Computed values

V<sub>3</sub>C<sub>2</sub> in R-3c, (0001) facet, 6.8 Å film; PBEsol; DOS within ~0.2 eV of E<sub>F</sub> 0.572 states/eV per atom; spin polarization near the Fermi level 23.27 %; largest single-site spin moment (m<sub>max</sub>) 0.804 μ_B
Al<sub>3</sub>PAs<sub>2</sub> in C2, (100) facet, 17.8 Å film; HSE06; E<sub>surf</sub> 0.89 J/m^2
alpha-quartz SiO<sub>2</sub>, antimony incorporated on the silicon sublattice, 16.7% Sb; mBJ; calculated largest gap near E<sub>F</sub> 2.341 eV; calculated ε(lowest unoccupied) − ε(highest occupied) 2.017 eV [experimental value: undoped SiO2 (quartz, P3121): band gap = 9.0 eV (approximate)]
cubic spinel CdIn<sub>2</sub>O<sub>4</sub>, gallium incorporated on the indium sublattice, 12.5% Ga; HSE06; unit-cell edge length a 9.116 Å; average distance from the impurity site to the 6 nearest atoms 2.036 Å; change in cell volume per atom -2.390 %
CsC<sub>2</sub>N<sub>5</sub> in C2/c, (001) facet, 9.0 Å film; HSE12; ionization potential (IP) 7.53 eV
Ag<sub>2</sub>SiSTe<sub>2</sub> in Cmc2<sub>1</sub>; HSE06; lowest photon energy hν with α ≥ 10 μm⁻¹ 2.189 eV; reflectance at 589 nm 30.38 %; n at 589 nm 3.432; extinction coefficient at 589 nm 0.278; n at 193 nm 2.054; extinction coefficient at 193 nm 1.792
MgZr6Sn in P-6m2, Ta substituting for Zr (site 1 of 2), 1 in 18; vdW-DF-C09; DOS within ~0.4 eV of E<sub>F</sub> 0.889 states/eV per atom
In<sub>4</sub>AlP<sub>2</sub>Sb<sub>3</sub> in Cm, (010) facet, 4.4 Å film; HISS; ionization potential (IP) 5.72 eV